formula; symmetry; system; functional; CBM depth below vacuum [eV]
(11-2) ordered Hf₀.₇₅Zr₀.₂₅O₂ surface; P-1; outermost layer 2 O, subsurface 2 O and 2 O, from the bulk band edges; r2SCAN; 2.75
(001) AgSrTe₃Y surface; Cmcm; outermost layer a half-occupied layer of SrAgTe, subsurface Te, from the bulk band edges; HSE06; 3.63
(001) ordered Cd₀.₅Zn₀.₅Te₀.₅Se₀.₅ surface; Cc; outermost layer Zn (out of CdZn), subsurface TeSe, from the bulk band edges; r2SCAN+rVV10; 4.16
(10-11) Cu₃NbSeTe₃ surface; R3m; outermost layer a half-occupied layer of Cu, subsurface Te, from the bulk band edges; r2SCAN+rVV10; 3.52
(0001) BaGeO₆Te surface; P-6c2; outermost layer a half-occupied layer of Ba, subsurface 3 O, from the bulk band edges; HSE06; 0.10
Na2Sn(OH)6; R-3; (0001) surface, ending in 3 H over 3 O, from the bulk band edges; r2SCAN+rVV10; 1.48
(100) Ag₅O₄PSe surface; P4/nmm; outermost layer 2 Ag, subsurface O, from the bulk band edges; r2SCAN; 4.51
antarcticite (CaCl₂·6H₂O); -; (10-11) slab, outermost layer H, subsurface HO₂, from the bulk band edges; r2SCAN+rVV10; 2.00
(010) Na₂PtSe₂ surface; Cmc2₁; outermost layer Se, subsurface Na, from the bulk band edges; r2SCAN; 3.67
Zn2Te3O8; C2/c; (111) surface, ending in Te over ZnO3, from the bulk band edges; HSE06; 2.28
(001) double perovskite O₆SbSr₂Y surface; -; outermost layer O, subsurface 2 Sr, from the bulk band edges; r2SCAN; -0.16
SrS3; Aea2; (011) surface, ending in Sr over 2 S, from the bulk band edges; r2SCAN+rVV10; 2.97